First-principles data

Task: estimate the r²SCAN result for HfO40Sn4TcTi14 (space group P-1).
Answer: density 5.22 g/cm^3, energy relative to competing phases 32 meV atom⁻¹ and energy of cohesion 6.36 eV atom⁻¹